Simulation summary

Q: What does CCSD(T)//PBE0-D3(BJ) give for the gas-phase reaction GeCpCl3 → GeCl3 + Cp (remark: not checked against measurements)?
A: The bond dissociation energy at 298 K (as an enthalpy) is 268.4 kJ/mol.

Q: What does r2SCAN+rVV10 give for the reaction Ru(EtCp)2 → C14H17Ru* + H* (by C-H scission; Ru(EtCp)2 = bis(ethylcyclopentadienyl)ruthenium) at a full inhibitor layer of methanethiol (bound by MeSH → CH3S* + ½ H2; 6.3 per nm²), less one molecule per cell, on bare Ru(0001) (1.57 nm² cell)?
A: The transition-state C–H distance (reacting atoms) is 1.68 Å, the transition-state H–Ru distance (reacting atoms) is 1.68 Å and the transition-state C–Ru distance (reacting atoms) is 2.19 Å.

Q: What does ωB97M-V//ωB97X-D3(BJ) give for the gas-phase dissociation InHEt⁺ → InH⁺ + C2H5 (remark: not checked against measurements)?
A: The dissociation energy at 0 K is 2.82 eV.

Task: estimate the r2SCAN with a full core hole result for an O atom (neighbours Ga at 1.84 Å (which has 5 O), In at 2.06 Å (6 O), In at 2.17 Å (6 O)) in amorphous In-Ga-Zn oxide (In:Ga:Zn = 4:1:1) (defect-free, quenched sample 2, 1 eV broadening, energy scale calibrated to ZnO's measured peak) (remark: not checked against measurements; a learned potential made the glass).
Answer: σ$_{peak}$ (O K-edge absorption, 1st of 3 peaks) 0.87 Mb, cross section at the 2nd of 3 maxima in the O K-edge NEXAFS 0.85 Mb and peak absorption cross section σ$_{peak}$ at the oxygen K edge (3rd peak out of 3) 0.34 Mb